Q: What does SevenNet-0 (machine-learned potential) give for ordered Ge₀.₁Si₀.₉ [R3m]?
A: The atomic volume is 20.7 Å³ per atom.